Computed values

| formula | space group | functional | remark | transverse acoustic velocity vT in polycrystalline form [km s⁻¹] | elastic Debye temperature θD [K] |
|---|---|---|---|---|---|
| Bi3SbGe2O10 | P1, #1 | DFT-PBEsol | - | 2.329 | 316.1 |
| BeAlSiPN2 | Cc | PET-OMat-S+D3(BJ) (machine-learned potential) | - | 5.783 | 852.5 |
| Mg3Y6CuNi2 | Cmmm, #65 | MACE-MPA-0 (machine-learned potential) | - | 2.318 | 267.8 |
| CdHg2ZnTe4 | Pm | DFT-PBEsol | - | 1.479 | 154.7 |
| Ta10CoIr | C2/m, #12 | PET-OMat-S (machine-learned potential) | - | 2.087 | 270.2 |
| Fe2CoPtNi2 | P4mm, #99 | DFT-PBEsol | - | 2.819 | 415.0 |
| Lu2BiSbO6 | R3, #146 | MACE-MPA-0 (machine-learned potential) | - | 2.043 | 263.2 |
| MnCo3Ni | Cm, #8 | DFT-PBEsol | doubtful | 3.669 | 558.4 |
| Sr4ZnCdBi4 | Cm | DFT-PBEsol | - | 1.549 | 159.3 |
| Ti3Ni3InGa2 | Amm2 | MACE-MPA-0 (machine-learned potential) | - | 2.523 | 344.4 |
| Ni4SeO3 | I-42m, #121 | PET-MAD-S 1.6 (machine-learned potential) | - | 2.336 | 348.1 |
| ordered K0.5Na2.5H2F | Cm, #8 | DFT-PBEsol | - | 3.213 | 434.0 |
| Cr2CSn | P63/mmc, #194 | DFT-PBEsol | - | 2.935 | 421.6 |
| NbMo3V8 | P-4m2, #115 | PET-OMat-S (machine-learned potential) | - | 3.061 | 418.9 |
| SnHgS2 | R3m, #160 | DFT-PBEsol | - | 1.431 | 163.2 |
| ordered Ba0.5Sr1.5MgAs2 | Cm, #8 | DFT-PBEsol | - | 2.388 | 257.0 |
| TaMoAuPt | Pmmm, #47 | DFT-PBEsol | - | 2.481 | 329.2 |
| VSi5C6 | P3m1, #156 | DFT-PBEsol | - | 6.427 | 967.6 |
| BaEu4Na | P4/mmm | DFT-r2SCAN | - | 1.231 | 113.6 |
| AlGaP2Te6Se2 | P1 | DFT-PBEsol | - | 1.569 | 167.9 |
| YLu5WO12 | P1, #1 | DFT-PBEsol | - | 2.782 | 396.5 |
| Sr2CaSSe2 | C2/c, #15 | PET-OMat-S (machine-learned potential) | - | 2.754 | 296.9 |
| ordered CaHf0.5Zr0.5N2 | P2/m, #10 | DFT-PBEsol | - | 4.555 | 638.4 |
| Ir3SnPb2 | R32 | PET-OMAD-S (machine-learned potential) | - | 1.662 | 204.8 |
| Cs3KRb2Au3Cl3 | Cm, #8 | PET-MAD-S 1.6 (machine-learned potential) | - | 1.239 | 119.4 |
| SrSnHgO2I2 | Cm, #8 | DFT-PBEsol | - | 1.589 | 181.4 |
| Mg6SSe5 | C2/m | DFT-PBEsol | - | 3.375 | 411.3 |
| LaYLuAlO6 | R3, #146 | DFT-PBEsol | - | 3.248 | 467.6 |
| CaFeRuGe2 | I-4m2, #119 | DFT-HSE06 | - | 3.087 | 393.3 |
| CsRbSn2O3 | C2, #5 | DFT-PBEsol | - | 1.606 | 183.8 |
| Rb2NaLi3H6 | C2, #5 | DFT-PBEsol | - | 2.257 | 310.1 |
| ordered CGe0.5Si3.5 | Imm2, #44 | DFT-r2SCAN | - | 5.313 | 692.7 |